Computed values

With LAK on r2SCAN geometries, we obtain for an O atom (bonded to 2 In and 2 Zn; to 3 In and 1 Zn without the defect; 2.50 Å from the defect) at an O vacancy (charge 0; the missing O was bonded to 2 In and 1 Zn; nearest metals Zn at 1.7 Å, In at 1.7 Å, In at 2.1 Å, In at 3.2 Å and In at 3.4 Å) in amorphous indium-zinc oxide (1:1 In:Zn) (remark: such values missed their lab check; a learned potential made the glass) a ¹⁷O C_Q of 2.55 MHz.
Calculations on an O atom (bonded to 1 In, 1 Ga and 1 Zn; to 1 In, 2 Ga and 1 Zn without the defect; 1.59 Å from the defect) at interstitial H (charge +1; as a hydroxyl; nearest metals Ga at 2.5 Å, Zn at 2.6 Å, In at 2.7 Å, Zn at 2.8 Å and In at 3.0 Å) in amorphous In-Ga-Zn oxide (In:Ga:Zn = 2:1:1) with LAK on r2SCAN geometries (remark: such values missed their lab check; a learned potential made the glass; includes a lasting rearrangement of the glass) yield a ¹⁷O C_Q of -2.87 MHz.
Calculations on an O atom (bonded to 1 Ga and 3 Zn; 3.61 Å from the defect) at an O vacancy (charge +2; the missing O was bonded to 1 Ga and 2 Zn; nearest metals Ga at 1.8 Å, Zn at 2.1 Å, Zn at 2.2 Å, Ga at 3.2 Å and Zn at 3.5 Å) in amorphous gallium-zinc oxide (1:1 Ga:Zn) with HSE06 on r2SCAN geometries (remark: such values missed their lab check; a learned potential made the glass) yield a ¹⁷O C_Q of 3.48 MHz.
Calculations on an O atom (bonded to 2 In and 1 Ga; 2.74 Å from the defect) at an O vacancy holding one H (charge -1; as H on metal; the missing O was bonded to 1 In, 1 Ga and 2 Zn; nearest metals In at 1.4 Å, In at 2.1 Å, In at 2.1 Å, Zn at 3.0 Å and Ga at 3.4 Å) in amorphous In-Ga-Zn oxide (In:Ga:Zn = 4:2:3) with HSE06 on r2SCAN geometries (remark: such values missed their lab check; a learned potential made the glass; metals trap two of the electrons, and in HSE06 such forms are almost never as stable as charge +1) yield a ¹⁷O C_Q of 5.04 MHz.
Calculations on an O atom (bonded to 3 In and 1 Zn; 3.19 Å from the defect) at an O vacancy holding two H (charge 0; as two H on metals; the missing O was bonded to 1 In, 1 Ga and 1 Zn; nearest metals Zn at 1.9 Å, Ga at 1.9 Å, In at 2.3 Å, Zn at 3.4 Å and Zn at 3.5 Å) in non-crystalline In–Ga–Zn oxide with [In]:[Ga]:[Zn] = 5:1:6 with HSE06 on r2SCAN geometries (remark: such values missed their lab check; a learned potential made the glass) yield a ¹⁷O C_Q of 2.31 MHz.
Calculations on an O atom (bonded to 2 In and 1 Ga; 2.89 Å from the defect) at interstitial H (charge -1; as a hydroxyl; nearest metals Zn at 2.3 Å, Ga at 2.4 Å, Ga at 2.4 Å, In at 2.8 Å and In at 3.2 Å) in non-crystalline In–Ga–Zn oxide with [In]:[Ga]:[Zn] = 1:3:2 with LAK on r2SCAN geometries (remark: such values missed their lab check; a learned potential made the glass; metals trap two of the electrons, and in HSE06 such forms are almost never as stable as charge +1; includes a lasting rearrangement of the glass) yield a ¹⁷O C_Q of 5.27 MHz.
Calculations on an O atom (bonded to 1 In, 1 Ga and 2 Zn; 3.45 Å from the defect) at an O vacancy (charge 0; the missing O was bonded to 1 In, 1 Ga and 2 Zn; nearest metals Zn at 1.5 Å, Ga at 2.0 Å, Zn at 2.3 Å, In at 2.9 Å and Ga at 3.3 Å) in InGaZnO₄ with an amorphous structure with HSE06 on r2SCAN geometries (remark: such values missed their lab check; a learned potential made the glass) yield a ¹⁷O C_Q of -1.42 MHz.
Calculations on an O atom (bonded to 3 Ga at 1.82 to 2.08 Å) in amorphous In-Ga oxide (In:Ga = 1:5) (defect-free, quenched sample 2) with LAK on r2SCAN geometries (remark: such values missed their lab check; a learned potential made the glass) yield a ¹⁷O C_Q of -4.21 MHz.